gaseous Cr(CO)5(N2)⁻, doublet, in loosely held pieces, anion of: pentacarbonyl(dinitrogen)chromium / ωB97X-D3(BJ) / shortest Cr–C interatomic distance 1.813 Å / shortest Cr–N interatomic distance 4.404 Å
gaseous Cr(CO)5(SMe2)⁺, doublet, cation of: pentacarbonyl(dimethyl sulfide)chromium / ωB97X-D3(BJ) / shortest Cr–C bond length (central atom to ligand) 1.933 Å / maximum Cr–C distance (central atom to ligand) 2.018 Å / d(Cr–S) 2.373 Å / smallest C–Cr–C valence angle 90 degrees / largest angle subtended at Cr by two C atoms 179 degrees / minimum bond angle θ(C–Cr–S) 89 degrees
gaseous Cr(C2Me2)(CO)4⁺, doublet, cation of: (2-butyne)tetracarbonylchromium / ωB97X-D3(BJ) / shortest Cr–C bond length (central atom to ligand) 1.923 Å / maximum Cr–C distance (central atom to ligand) 2.004 Å / smallest C–Cr–C valence angle 87 degrees / largest angle subtended at Cr by two C atoms 172 degrees / smallest C-Cr-C2Me2 angle 94 degrees / largest C-Cr-C2Me2 angle 130 degrees